Calculations on rock-salt scandium nitride with DFT-PBE yield a DOS within ~0.2 eV of EF of 0.022 states/eV per atom.

With WC, we obtain for HfTi3Si4 (space group Pm) a DOS within ~0.2 eV of EF of 0.287 states/eV per atom.

With DFT-r2SCAN, we obtain for tetragonal perovskite SRO (space group I4/mcm) (under biaxial strain of -3% in the (001) plane) a DOS within ~0.2 eV of EF of 0.253 states/eV per atom, a spin polarisation of the electronic states near the Fermi level of -82.68 %, a maximum local spin moment of 1.435 Bohr magnetons and an average in-plane stress (tensile positive) of -10.31 GPa. When unstrained SrRuO3 (perovskite, Pnma) is measured, the ordered moment is 1.4 μB (for Ru, neutron diffraction).

With DFT-PBE, we obtain for purple plague (AuAl2) (space group Fm-3m) a DOS within ~0.2 eV of EF of 0.301 states/eV per atom, an average Fermi velocity of 10.95 10⁵ m/s, a G_VRH of 40.29 GPa, a Hill-averaged Young's modulus of 107.4 GPa, an elastic stiffness c11 of 144.7 GPa and an elastic stiffness c12 of 88.78 GPa.

With AM05, we obtain for ZrNiSi2 (space group Pmn21) (-1.5% biaxial strain in the (010) plane) a DOS within ~0.2 eV of EF of 0.285 states/eV per atom.

With DFT-PBEsol, we obtain for TaW (space group Cmmm) (+3% [010] uniaxial strain, lateral dimensions fixed) a DOS within ~0.2 eV of EF of 0.761 states/eV per atom and an average Fermi velocity of 6.303 10⁵ m/s.

With DFT-PBE, we obtain for Ir4GeSi (space group P-6m2) a DOS within ~0.2 eV of EF of 0.508 states/eV per atom.

Calculations on Ta3W2C5 (space group R-3m) with r²SCAN+rVV10 (remark: doubtful) yield a DOS within ~0.2 eV of EF of 0.314 states/eV per atom.

With DFT-PBEsol, we obtain for Fe5Co2Pt2Ni (space group P4/mmm) (-2% uniaxial strain parallel to [110]) a DOS within ~0.2 eV of EF of 0.812 states/eV per atom, a spin polarisation of the electronic states near the Fermi level of -52.64 %, a maximum local spin moment of 2.725 Bohr magnetons, an E(ε) − E(0) of 2.878 meV per atom and a uniaxial stress σ (positive in tension) of -3.640 GPa.

With DFT-PBE, we obtain for A15 trichromium silicide (under biaxial strain of -2.4% in the (111) plane) a DOS within ~0.2 eV of EF of 0.690 states/eV per atom, an E(ε) − E(0) of 22.50 meV per atom and an average in-plane stress (tensile positive) of -12.82 GPa.

With PBEsol+D3(BJ), we obtain for magnesium ditelluride (MgTe2) (space group P63/mmc) a DOS within ~0.2 eV of EF of 0.180 states/eV per atom.

With DFT-PBE, we obtain for Cu6GaBi (space group P-6m2) (under biaxial strain of -0.5% in the (0001) plane) a DOS within ~0.2 eV of EF of 0.310 states/eV per atom and an average in-plane stress (tensile positive) of -0.416 GPa.

Calculations on molybdenum disilicide (MoSi2) (space group Fm-3m) with WC yield a DOS within ~0.2 eV of EF of 0.813 states/eV per atom, an average Fermi velocity of 4.448 10⁵ m/s and an E − E(P6222) of 856.1 meV per atom.

With TPSS, we obtain for PtCu5 (space group C2/m) (+0.5% uniaxial strain parallel to [001]) a DOS within ~0.2 eV of EF of 0.314 states/eV per atom.

With revTPSS, we obtain for Heusler ScAg2In a DOS within ~0.2 eV of EF of 0.376 states/eV per atom and an average Fermi velocity of 6.255 10⁵ m/s.

Calculations on a free-standing 2D crystal of NiCrS2Br2 with optB86b-vdW yield a DOS within ~0.2 eV of EF of 0.438 states/eV per atom and a maximum local spin moment of 2.783 Bohr magnetons.

Calculations on AgO2 (space group Cmcm) with DFT-PBE yield a DOS within ~0.2 eV of EF of 0.686 states/eV per atom.

With DFT-PBEsol, we obtain for YNi2B2Ge (space group I4/mmm) a DOS within ~0.2 eV of EF of 0.342 states/eV per atom, a ħω_p (directional average) of 4.801 eV, a free-carrier plasma energy in the ab plane of 4.741 eV, an ωp ∥ c of 4.918 eV, an orientation-averaged ρλ product of 12.90 10⁻¹⁶ Ω m² and a basal-plane resistivity scaling figure of merit (ρ0λ) of 13.41 10⁻¹⁶ Ω m².

Calculations on Fe3Co2Ni (space group P4/mmm) (under biaxial strain of -3.6% in the (001) plane, other dimensions fixed) with AM05 yield a DOS within ~0.2 eV of EF of 1.071 states/eV per atom, a spin polarisation of the electronic states near the Fermi level of -77.81 %, a maximum local spin moment of 2.581 Bohr magnetons, an E(ε) − E(0) of 42.19 meV per atom and an average in-plane stress (tensile positive) of -19.11 GPa.

Calculations on Ru2Rh (space group C2/c) (+1.2% uniaxial strain parallel to [001]) with PW91 yield a DOS within ~0.2 eV of EF of 0.895 states/eV per atom.

Calculations on Zr2InC MAX phase (-3% uniaxial strain parallel to [0001]) with DFT-PBEsol yield a DOS within ~0.2 eV of EF of 0.302 states/eV per atom, an E(ε) − E(0) of 11.13 meV per atom and a uniaxial stress σ (positive in tension) of -6.585 GPa.

Calculations on PtPdSi2 (space group Pmn21) (under biaxial strain of -3% in the (001) plane) with DFT-PBE yield a DOS within ~0.2 eV of EF of 0.310 states/eV per atom, an E(ε) − E(0) of 20.09 meV per atom and an average in-plane stress (tensile positive) of -7.228 GPa.

With DFT-PBEsol, we obtain for TaInS2 (space group P-6m2) (+0.5% uniaxial strain parallel to [1-100]) a DOS within ~0.2 eV of EF of 0.313 states/eV per atom, an average Fermi velocity of 5.024 10⁵ m/s, an E(ε) − E(0) of 0.160 meV per atom and a uniaxial stress σ (positive in tension) of 0.724 GPa.

With DFT-r2SCAN, we obtain for CuBe2As2 (space group P-3m1) a DOS within ~0.2 eV of EF of 0.266 states/eV per atom.